DFT results

According to r²SCAN, CoPt2Cu3 (space group Pmmm) (+1.5% biaxial strain in the (001) plane) has an atomic volume of 13.1 Å^3/atom.
According to MACE-MPA-0 (machine-learned potential), ZnSiPSb (space group Cc) (on the lattice of ZnSiPAs) has a bulk modulus B of 123 GPa.